At the r2SCAN ΔSCF on r2SCAN+rVV10 geometries level, a surface Ta atom (bonded to 5 N, and to Cl of the adsorbate; 0.6 Å below the adsorbate-free surface's top heavy atom; one of 3 alike) beside intact adsorbed SiHCl3 on clean cubic TaN(100) in a distorted geometry (adsorption density 0.65 nm⁻²) (remark: its lab check passed, but had no case like this; the thin slab distorts; the surface is metastable, as it has a lower form; partly dissociated, with a bond stretched by over 18%; the slab is probably too thin, so it may be 0.4 eV off; at best metastable, as a reacted form is lower) shows a ΔEB(Ta 4f7/2) relative to the substrate line of -0.02 eV, an initial-state contribution to the Ta 4f7/2 core-level shift relative to the substrate peak of -0.12 eV and a final-state term of ΔEB(Ta 4f7/2) relative to the substrate peak of 0.10 eV. According to HSE06 ΔSCF on r2SCAN+rVV10 geometries, a Ta atom (bonded to 5 Cl, and to O of the surface) of intact adsorbed TaCl5 on pristine monoclinic HfO2(001) (adsorption density 0.95 nm⁻²) (remark: not checked against measurements; the surface is metastable, as it has a lower form; at best metastable, as a reacted form is lower; less sure for a transition metal in a compound) has a XPS chemical shift of Ta 4f7/2 vs. Ta bonded to 5 Cl in TaCl5(g) of -1.19 eV.